Calculated properties

Formula; Case; Theory; Remark; Total spin population on the B atoms [electrons]; Total spin population on the N atoms [electrons]
c-BN; B-on-N antisite defect, defect charge 0, total spin 1, approximate point group Cs; HSE06; the ground state is unsure; 1.53; 0.47